PBEsol on HSE06 bands+SOC gives TiSi3C4 (P-4m2) (biaxial ε_∥ = +2%, (001) plane) (remark: doubtful) a μ_e,⊥(300 K) along the strain-plane normal of 652.0 cm2/V·s.
PBEsol on HSE06 bands+SOC gives GaAlP2 (P-4m2) (biaxial ε_∥ = +2.4%, (110) plane) (remark: doubtful) a μ_e,⊥(300 K) along the strain-plane normal of 132.6 cm2/V·s.
PBEsol on HSE06 bands+SOC gives Li2ZrN2 (P-3m1) (biaxial ε_∥ = -1.6%, (0001) plane) (remark: doubtful) a μ_e,⊥(300 K) along the strain-plane normal of 21.80 cm2/V·s.